DFT results

[HSE06 on r2SCAN geometries] amorphous In-Ga-Zn oxide (In:Ga:Zn = 3:1:1), Zn atom (neighbours O at 1.96, 1.99, 2.01 and 2.38 Å; H at 1.66 Å; nearest metal Ga at 2.94 Å; 1.66 Å from the defect) at an O vacancy holding one H (charge -1; as H on metal; the missing O was bonded to 2 In and 2 Zn; nearest metals Zn at 2.0 Å, In at 2.3 Å, In at 2.4 Å, Ga at 2.5 Å and Zn at 2.6 Å) (remark: such values missed their lab check; a learned potential made the glass; it may ionize in a larger cell; metals trap two of the electrons, and in HSE06 such forms are almost never as stable as charge +1): quadrupole coupling C_Q of ⁶⁷Zn = 20.6 MHz, field-gradient asymmetry η = 0.22
[ωB97M-V/SMD//B3LYP-D4 with 12 explicit outer waters] aqueous complexation reaction [RuO(H2O)5]2+ + H2O2 = [Ru(HO2)(OH)(H2O)4]2+ + H2O, ligand, in any protonation state: peroxide (remark: not checked against measurements, and ωB97M-V/SMD's mean absolute error on binding constants is 1.8 log units): log10 of the equilibrium constant at 25 °C = 3.3, standard Gibbs energy of reaction at 25 °C = -18.7 kJ/mol
[TASK on r2SCAN geometries] heavily O-doped GaN (P6₃mc) at a doping level of 6.1×10²⁰ cm⁻³ (1.39% of N replaced), periodic array of neutral dopants, at the undoped r2SCAN lattice, no spin-orbit coupling (remark: not checked against measurements): band velocity relative to the undoped band's (corrected for the array's band folding, at the Fermi surface) = 0.98, spectral weight kept by the unfolded band (at the Fermi surface) = 93 %, share of the band on O (at the Fermi surface) = 2.0 %, share of the band on the replaced atom before doping (at the Fermi surface) = 0.9 %
[RPBE ΔSCF on r2SCAN+rVV10 geometries] half-monolayer (2×1) phase of O in triply coordinated sites on Mo(110), N atom (bonded to H, N and C) of intact adsorbed benzotriazole, coverage 0.89 per nm² (remark: not checked against measurements): core-level N 1s binding-energy shift (relative to N bonded to H, C and N in gaseous benzotriazole, after adding the adsorbate-free surface's work function) = -1.41 eV
[r²SCAN] monoclinic HfO2 (space group P2_1/c, no. 14), C-Sr pair (C_O–Sr_Hf), charge +4, at a 3-fold site of O, C1 symmetry: mean distance from C to 3 O neighbours (for the defect's C) = 1.284 Å, net spin moment = 0 μB
[HSE06] Al7BN8 (space group Cm), C on N's site, an ordered alloy, on the 2a site with 1 B + 3 Al neighbours at a mean 1.83 Å (remark: a charge may not be stable; not checked against measurements): emission width at 300 K (electron capture at charge 0) = 0.73 eV
[CCSD(T)//ωB97X-D3(BJ)] removal of one hydrogen atom from an isolated SnH2(NH3) molecule to leave SnH(NH3) (remark: not checked against measurements): bond dissociation energy at 0 K = 2.76 eV
[B2GP-PLYP-D3(BJ)//ωB97X-D3(BJ)] gas-phase dissociation SnCl3(SMe) → SnCl2(SMe) + Cl (remark: not checked against measurements): bond dissociation energy at 0 K = 3.51 eV
[r²SCAN] the (31-44) twin boundary in hcp Hf (remark: may depend on the cell's size): radius of the largest interstitial hole, to the nearest nucleus = 2.25 Å
[ωB97M-V//ωB97X-D3(BJ)] gas-phase dissociation TaO(OMe)2⁻ → TaO(OMe) + OCH3⁻ (remark: not checked against measurements; spin-contaminated): dissociation energy at 0 K = 4.51 eV
[CCSD(T)//ωB97X-D3(BJ)] gas-phase dissociative electron attachment e⁻ + CH2SiMe3 → SiMe3 + CH2⁻, parent molecule: trimethylsilylmethyl radical (remark: not checked against measurements): thermochemical threshold energy at 0 K = 3.71 eV
[LAK on r2SCAN geometries] amorphous InGaO_x (In/Ga = 3/1), Ga atom (bonded to 4 O; 2.73 Å from the defect) at an O vacancy (charge 0; the missing O was bonded to 1 In and 2 Ga; nearest metals Ga at 1.5 Å, In at 1.9 Å, Ga at 2.4 Å, Ga at 2.7 Å and Ga at 3.5 Å) (remark: such values missed their lab check; a learned potential made the glass): quadrupole coupling C_Q of ⁷¹Ga = -12.6 MHz
[DD-PBE0 on HSE06 geometries] α-quartz SiO2 (space group P3221), vacancy of Si, charge -3, spin 1/2, about C1 symmetry, nucleus: O with 2 Si at 1.58 to 1.82 Å, part of the defect, 2.97 Å from the atom with the most spin (remark: HSE06, which gave the structure, may spread the hole too far): isotropic ¹⁷O hyperfine coupling a = 0.70 MHz, axial ¹⁷O hyperfine coupling b (A∥ = a + 2b) = -0.24 MHz, quadrupole coupling eQVzz/h of ¹⁷O = -5.97 MHz, net spin on the atom (in its Voronoi cell) = -0.001 electrons
[HISS] wurtzite GaN, Sr-for-Ga substitution (Sr_Ga), net spin 2 μB at charge +1 and 1 μB at charge 0 (remark: from an extrapolated curve; such barriers missed their lab check, and real ones can be far lower): classical capture barrier from the configuration-coordinate curves (electron capture at charge +1) = 2.19 eV
[PBEsol ΔSCF on HSE06 geometries] Al2O3 on (001) silicon, mean line of the regular Al atoms inside the amorphous Al2O3 in a stack (remark: one small model of the interface): core-level Al 2p binding energy (from the valence band maximum of Si, calibrated to one measured line) = 75.21 eV
[r2SCAN-D4//ωB97X-D3(BJ)] gas-phase silyl group transfer between GeCl4 and Si2H6 producing GeCl3SiH3 and SiH3Cl (remark: not checked against measurements): reaction enthalpy at 298 K = -51.7 kJ/mol